First-principles data

Within DFT-HSE06, Ag2MgSiO4 (I-4, tetragonal) (under 6 GPa) (remark: doubtful) is found to have a hole eff. mass (directional harmonic avg.) of 2.188 m0.
Ta3CoPd2Ge3 (Amm2, orthorhombic) was studied in TPSS (remark: doubtful: it includes the strain energy of another functional's geometry), where its formation enthalpy equals -0.38 eV atom⁻¹.